compound	case	theory	remark	result
amorphous InGaO_x (In/Ga = 1/1)	H atom (neighbours Ga at 1.61 Å (which has 3 O), In at 2.14 Å (5 O); nearest O at 2.39 and 2.48 Å) at an O vacancy holding one H (charge -1; as H on metal; the missing O was bonded to 3 In and 1 Ga; nearest metals Ga at 1.9 Å, In at 2.4 Å, In at 2.6 Å, In at 2.7 Å and In at 3.1 Å)	HSE06 on r²SCAN geometries	such values missed their lab check, which had only other elements; a learned potential made the glass; it may ionize in a larger cell; metals trap two of the electrons, and in HSE06 such forms are almost never as stable as charge +1; includes a lasting rearrangement of the glass	quadrupole coupling C_Q of ²H 0.063 MHz; field-gradient asymmetry η 0.47
low-density amorphous InGaZnO$_{4}$ (5.24 g/cm³)	O atom (bonded to 3 In and 1 Zn; 3.37 Å from the defect) at an O vacancy with one H 4.2 Å away (charge -1; as H on metal; the missing O was bonded to 2 In and 1 Zn; the metals nearest to the vacant site are In at 1.6 Å, In at 1.8 Å, Zn at 2.2 Å, Zn at 2.6 Å and In at 3.4 Å)	r²SCAN	such values missed their lab check; a learned potential made the glass; metals trap two of the electrons, and in HSE06 such forms are almost never as stable as charge +1; the sign means little, as η is near 1	quadrupole coupling C_Q of ¹⁷O -3.48 MHz; field-gradient asymmetry η 0.96